Within r²SCAN, a Ga atom (with a share of the trapped electrons; neighbours O at 1.85, 1.86 and 1.93 Å; nearest metal Ga at 2.47 Å; 4.62 Å from the defect) at interstitial H (charge -1; as a hydroxyl; nearest metals Ga at 2.5 Å, Ga at 2.7 Å, Ga at 3.1 Å, Ga at 3.3 Å and Ga at 3.3 Å) in amorphous gallium zinc oxide with an atomic Ga:Zn ratio of 2:1 (remark: not checked against measurements; a learned potential made the glass; metals trap two of the electrons; includes a lasting rearrangement of the glass; without the cell's charged background, about 0.2 eV higher per unit of positive charge; with the core hole its sign may differ) is found to have an initial-state chemical shift of the Ga 1s binding energy from its mean in the defect-free film of 0.09 eV and a change in the atom's initial-state Ga 1s binding energy on introducing the defect of 0.34 eV.